DFT results

Task: estimate the LAK result for SrNi12B6 (#166) (structure optimized with r2SCAN).
Answer: (ρ₀λ)_a, constant mean free path 14.2 ×10⁻¹⁶ Ω m², product of bulk resistivity and electron mean free path for current along c, with constant mean free path 14.1 ×10⁻¹⁶ Ω m² and resistivity times electron mean free path (same λ for all states, from the directional mean of the conductivity) 14.1 ×10⁻¹⁶ Ω m²

Q: What does PBEsol give for perovskite-type ScRh3B (structure optimized with r2SCAN)?
A: The ρ₀ × λ, isotropic constant electron mean free path is 12.2 ×10⁻¹⁶ Ω m².

Task: estimate the r²SCAN + SOC result for fluorite-type PtAl2 (Fm-3m) (remark: not checked against measurements).
Answer: ρ₀ × λ, isotropic constant electron mean free path 8.57 ×10⁻¹⁶ Ω m²

Q: What does r²SCAN + SOC give for Ca2MgPd2 (Immm) (r2SCAN structure, axes a < b < c)?
A: The (ρ₀λ)_a, constant mean free path is 12.8 ×10⁻¹⁶ Ω m², the resistivity–mean free path product for transport along b, constant-λ approximation is 13.8 ×10⁻¹⁶ Ω m², the product of bulk resistivity and electron mean free path for current along c, with constant mean free path is 17.4 ×10⁻¹⁶ Ω m² and the resistivity times electron mean free path (same λ for all states, from the directional mean of the conductivity) is 14.4 ×10⁻¹⁶ Ω m².

Task: estimate the HSE06 result for ZrNi4P2 (P42/mnm) (r2SCAN structure).
Answer: (ρ₀λ)_a, constant mean free path 11.7 ×10⁻¹⁶ Ω m², product of bulk resistivity and electron mean free path for current along c, with constant mean free path 11.8 ×10⁻¹⁶ Ω m² and resistivity times electron mean free path (same λ for all states, from the directional mean of the conductivity) 11.7 ×10⁻¹⁶ Ω m²

Task: estimate the r²SCAN + SOC result for Lu2Au (#62) (r2SCAN cell and atomic positions, with c > a > b).
Answer: (ρ₀λ)_a, constant mean free path 61.2 ×10⁻¹⁶ Ω m², resistivity–mean free path product for transport along b, constant-λ approximation 30.3 ×10⁻¹⁶ Ω m², product of bulk resistivity and electron mean free path for current along c, with constant mean free path 43.3 ×10⁻¹⁶ Ω m² and resistivity times electron mean free path (same λ for all states, from the directional mean of the conductivity) 41.4 ×10⁻¹⁶ Ω m²

Task: estimate the LAK result for Sc2RuSi2 (#12) (relaxed using the r2SCAN functional, b the shortest axis and a the longest).
Answer: resistivity times electron mean free path (same λ for all states, from the directional mean of the conductivity) 30.5 ×10⁻¹⁶ Ω m²

Task: estimate the PBEsol result for HfTe3 (#11) (r2SCAN cell and atomic positions, with c > a > b) (remark: without dispersion, so weakly bound layers or chains may lie too far apart).
Answer: resistivity times electron mean free path (same λ for all states, from the directional mean of the conductivity) 31.0 ×10⁻¹⁶ Ω m²

Task: estimate the r2SCAN result for D023 Al3Zr (D0_23 structure) (remark: not checked against measurements).
Answer: (ρ₀λ)_a, constant mean free path 16.3 ×10⁻¹⁶ Ω m², product of bulk resistivity and electron mean free path for current along c, with constant mean free path 30.3 ×10⁻¹⁶ Ω m² and direction-averaged ρ₀λ product (constant mean free path approximation) 19.2 ×10⁻¹⁶ Ω m²

Q: What does PBEsol give for HfIr3 (Pm-3m) (remark: not checked against measurements)?
A: The ρ₀ × λ, isotropic constant electron mean free path is 7.83 ×10⁻¹⁶ Ω m².

Task: estimate the PBEsol result for Al3Ir (#194) (structure optimized with r2SCAN).
Answer: (ρ₀λ)_a, constant mean free path 30.3 ×10⁻¹⁶ Ω m², product of bulk resistivity and electron mean free path for current along c, with constant mean free path 16.6 ×10⁻¹⁶ Ω m² and resistivity times electron mean free path (same λ for all states, from the directional mean of the conductivity) 23.8 ×10⁻¹⁶ Ω m²

Task: estimate the LAK result for CaTl3 (#221) (structure optimized with r2SCAN).
Answer: ρ₀ × λ, isotropic constant electron mean free path 10.0 ×10⁻¹⁶ Ω m²